DFT results

(10-11)-oriented Tm3NiRhIn4 surface (space group P-6), spin-unpolarized; r2SCAN+rVV10; surface energy 1.54 J/m²
(021)-oriented Ca3ZnAl surface (space group Cmcm); r2SCAN+rVV10 (remark: perhaps lowered by a distortion); surface energy 0.68 J/m²
(11-20)-oriented CaNiZn surface (space group P-62m), spin-unpolarized; DFT-r2SCAN; surface energy 1.00 J/m²
VMo5B4 (space group P4/m), (201) surface; DFT-r2SCAN; surface energy 2.93 J/m²
(31-1)-oriented TlSr2BiO6 surface (space group C2/m); DFT-r2SCAN; surface energy 0.92 J/m²
(100)-oriented CuMg2AlSe4 surface (space group Pmn2_1); r2SCAN+rVV10; surface energy 0.59 J/m²
(121)-oriented Ba3Cu4As4 surface (space group Immm); DFT-r2SCAN; surface energy 0.48 J/m²
(11-21)-oriented BaMgO2 surface (space group P3_121); DFT-r2SCAN; surface energy 1.09 J/m²
RbCd4P3 (space group R-3m), (10-11) surface; r2SCAN+rVV10; surface energy 0.60 J/m²
(011)-oriented Y3Ru2Ga9 surface (space group Immm); DFT-r2SCAN; surface energy 1.32 J/m²
(111)-oriented La2SiP surface (space group Cmcm); DFT-r2SCAN; surface energy 0.74 J/m²
(10-10)-oriented Mg3In2S6 surface (space group R3); DFT-r2SCAN; surface energy 0.58 J/m²
(11-23)-oriented palmierite-type Ba3Nb2O8 surface; DFT-r2SCAN; surface energy 0.66 J/m²
(210)-oriented Ag2HgO2 surface (space group P4_32_12); DFT-r2SCAN; surface energy 0.54 J/m²
(001)-oriented Nd3NSe3 surface (space group Pnma); DFT-r2SCAN; surface energy 0.43 J/m²
(010)-oriented Mn5Fe5Si6 surface (space group Amm2); DFT-r2SCAN; surface energy 2.07 J/m²
AgCuHgGeS4 (space group I-4), (103) surface; DFT-r2SCAN; surface energy 0.40 J/m²
(101)-oriented KCOF3 surface (space group P2_1/c); r2SCAN+rVV10; surface energy 0.27 J/m²
Tl2SeCl4 (space group P4/mmm), (100) surface; DFT-r2SCAN (remark: may be polar); surface energy 0.33 J/m²
Ba3Zr2O7 (space group I4/mmm), (001) surface; r2SCAN+rVV10; surface energy 0.73 J/m²
(10-17)-oriented KYO2 surface (space group R-3m); DFT-r2SCAN; surface energy 0.76 J/m²
Zr3Si (space group P42/n), (100) surface; DFT-r2SCAN; surface energy 1.95 J/m²
(211)-oriented B2AsP surface (space group I-42d); DFT-r2SCAN (remark: may be polar); surface energy 1.86 J/m²
(120)-oriented perovskite CaNbO3 surface; DFT-r2SCAN; surface energy 1.46 J/m²
(100)-oriented Ti3SnO surface (space group Pm-3m); DFT-r2SCAN; surface energy 1.32 J/m²
(001)-oriented ThHg6 surface (space group P4/mmm); DFT-r2SCAN; surface energy 0.50 J/m²
(40-1)-oriented NbW4 surface (space group C2/m); DFT-r2SCAN; surface energy 3.28 J/m²
(0001)-oriented Ba4Nb2O9 surface (space group P-3c1); DFT-r2SCAN; surface energy 0.24 J/m²
(101)-oriented CaBe2Ge2-type PrNi2As2 surface, spin-unpolarized; DFT-r2SCAN; surface energy 1.12 J/m²
SrPtIn (space group Pnma), (100) surface; r2SCAN+rVV10; surface energy 1.05 J/m²
(100)-oriented Nb2CuSi2 surface (space group P4/mbm); DFT-r2SCAN; surface energy 1.78 J/m²
(311)-oriented BiMg2O4 surface (space group Fd-3m); DFT-r2SCAN; surface energy 0.90 J/m²